First-principles data

At the r²SCAN molecular dynamics level, one impact of a neutral 50 eV Ar atom on reconstructed β-Si3N4(0001) without any termination (incident 30° off normal, on a line 0.99 Å from N 1.7 Å below the top and 1.98 Å from Si 1.9 Å below the top, slab at 0 K) (remark: one trajectory, not a mean) shows a max. Ar depth relative to the highest host atom (positive below, negative above) of 1.69 Å, a distance of closest approach between the projectile and any N atom of 1.65 Å, a distance of closest approach between the projectile and any Si atom of 1.54 Å, a maximum recoil energy E_r,max of Si slab atoms of 7.45 eV and a maximum recoil energy E_r,max of N slab atoms of 9.65 eV. At the r²SCAN molecular dynamics level, one impact of a neutral 50 eV Ar atom on rearranged form of amorphous Al2O3 with F (incident along the normal, aimed at a point 0.1 Å from the highest Al atom, on a line that passes 0.84 Å from F 1.3 Å above the top and 0.10 Å from Al at the top, slab at 0 K) (remark: one trajectory, not a mean; a learned potential made the glass) shows a max. Ar depth relative to the highest host atom (positive below, negative above) of -0.92 Å, a distance of closest approach between the projectile and any Al atom of 1.54 Å, a distance of closest approach between the projectile and any F atom of 1.47 Å, a distance of closest approach between the projectile and any O atom of 1.88 Å, a maximum recoil energy E_r,max of Al slab atoms of 11.52 eV and a maximum recoil energy E_r,max of O slab atoms of 4.23 eV. At the RPBE molecular dynamics level, one impact of a neutral 50 eV Ar atom on ML WS2 (perpendicular impact 0.1 Å from the topmost atom (S), trajectory 0.10 Å from S at the top and 1.73 Å from W at −1.6 Å relative to the top, substrate T = 0 K) (remark: not checked against measurements; one trajectory, not a mean) shows a max. Ar depth relative to the highest host atom (positive below, negative above) of -0.66 Å and a greatest recoil energy of any of the slab's atoms of 32.81 eV. At the r²SCAN molecular dynamics level, one impact of a neutral 80 eV Ar atom on graphite cut parallel to the (0001) plane (impact along the surface normal, aimed at 0.1 Å from the centre of the broadest gap between the top-lying atoms, b = 1.32 Å and b = 1.36 Å relative to two top C atoms, slab at 0 K) (remark: one trajectory, not a mean) shows a max. Ar depth relative to the highest host atom (positive below, negative above) of 2.50 Å, a distance of closest approach between the projectile and any C atom of 1.59 Å and a maximum recoil energy E_r,max of C slab atoms of 6.55 eV. At the r²SCAN molecular dynamics level, one impact of a neutral 50 eV Ar atom on bare Si(100), with buckled dimers (p(2×2)) (incident along the normal, on a line that passes 1.31 Å from Si 0.7 Å below the top and 0.90 Å from Si 1.4 Å below the top, slab at 0 K) (remark: the slab is thin for this impact; one trajectory, not a mean) shows a max. Ar depth relative to the highest host atom (positive below, negative above) of 2.80 Å. At the r²SCAN molecular dynamics level, one impact of a neutral 25 eV Ar atom on bare TiN(100) (incident along the normal, aimed at a point 0.1 Å from the middle of the widest gap between the top atoms, on a line that passes 1.40 Å from N at the top and 1.58 Å from N at the top, slab at 0 K) (remark: one trajectory, not a mean) shows a max. Ar depth relative to the highest host atom (positive below, negative above) of -0.45 Å, a distance of closest approach between the projectile and any N atom of 1.93 Å, a distance of closest approach between the projectile and any Ti atom of 1.81 Å, a maximum recoil energy E_r,max of Ti slab atoms of 4.01 eV and a maximum recoil energy E_r,max of N slab atoms of 2.30 eV.